{"compound": "CaMgC4", "space_group": "Cmmm", "method": "DFT (r2SCAN)", "E_f [eV/atom]": 0.04}
{"compound": "AuCu2Zn", "space_group": "P4/mmm", "method": "hybrid DFT (HSE06)", "E_f [eV/atom]": -0.15}
{"compound": "cubic Co2CrIn", "space_group": "Fm-3m, cubic", "method": "DFT-PBEsol", "E_f [eV/atom]": 0.20}
{"compound": "NbRu3B", "space_group": "Pm-3m", "method": "RPA@r2SCAN", "E_f [eV/atom]": -0.26}
{"compound": "cubic ordered Ta0.75Nb0.25", "space_group": "Fm-3m, cubic", "method": "hybrid DFT (HSE06)", "remark": "doubtful: it includes the strain energy of another functional's geometry", "E_f [eV/atom]": 0.00}
{"compound": "In2STe2", "space_group": "I41md", "method": "hybrid DFT (HSE06)", "E_f [eV/atom]": -0.46}
{"compound": "ZrFeRhGa", "space_group": "F-43m", "method": "DFT-PBEsol", "E_f [eV/atom]": -0.60}
{"compound": "tetragonal AuIn4Ni", "space_group": "P4/mmm, tetragonal", "method": "LAK", "remark": "doubtful: it includes the strain energy of another functional's geometry", "E_f [eV/atom]": -0.18}
{"compound": "tetragonal AlRuTi", "space_group": "I4mm, tetragonal", "method": "LAK", "remark": "doubtful: it includes the strain energy of another functional's geometry", "E_f [eV/atom]": -0.69}
{"compound": "orthorhombic B4Ca2Fe4NO", "space_group": "Cmmm, orthorhombic", "method": "BEEF-vdW", "E_f [eV/atom]": -0.65}
{"compound": "monoclinic ordered Sr0.5Ca0.5Se2", "space_group": "P2/c, monoclinic", "method": "DFT-PBEsol", "E_f [eV/atom]": -1.30}
{"compound": "cubic Co2NbTi", "space_group": "Fm-3m, cubic", "method": "DFT-PBEsol", "E_f [eV/atom]": -0.21}
{"compound": "monoclinic Li2Pb2Se3", "space_group": "C2/m, monoclinic", "method": "DFT (r2SCAN)", "E_f [eV/atom]": -0.96}
{"compound": "tetragonal PbSbTi2Zr2", "space_group": "I4mm, tetragonal", "method": "vdW-DF-C09", "remark": "doubtful: it includes the strain energy of another functional's geometry", "E_f [eV/atom]": -0.41}
{"compound": "monoclinic AlAsGa3N3", "space_group": "Pm, monoclinic", "method": "DFT (LDA)", "remark": "doubtful: it includes the strain energy of another functional's geometry", "E_f [eV/atom]": -0.61}
{"compound": "cubic GaIrMgRu", "space_group": "F-43m, cubic", "method": "r2SCAN+SOC", "E_f [eV/atom]": -0.29}
{"compound": "ZrW2Mo5", "space_group": "I4/mmm", "method": "PET-OMat-S (machine-learned potential)", "E_f [eV/atom]": -0.02}
{"compound": "orthorhombic AuCuMg6Zn4", "space_group": "Imm2, orthorhombic", "method": "LAK", "remark": "doubtful: it includes the strain energy of another functional's geometry", "E_f [eV/atom]": -0.12}
{"compound": "triclinic HgSc2SeTe3", "space_group": "P1, triclinic", "method": "DFT (LDA)", "E_f [eV/atom]": -0.74}
{"compound": "tetragonal As2Cd2KRb", "space_group": "P4mm, tetragonal", "method": "DFT (r2SCAN)", "E_f [eV/atom]": -0.55}
{"compound": "monoclinic BiSb3Te6", "space_group": "Pm, monoclinic", "method": "rVV10", "E_f [eV/atom]": -0.15}
{"compound": "AlGa3Sb2Bi2", "space_group": "Fmm2", "method": "DFT-PBEsol", "E_f [eV/atom]": -0.02}
{"compound": "tetragonal CoRu5Ta2", "space_group": "I4/mmm, tetragonal", "method": "DFT-PBEsol", "E_f [eV/atom]": -0.18}
{"compound": "cubic O8Sr6Ti", "space_group": "Fm-3m, cubic", "method": "DFT-PBEsol", "E_f [eV/atom]": -2.93}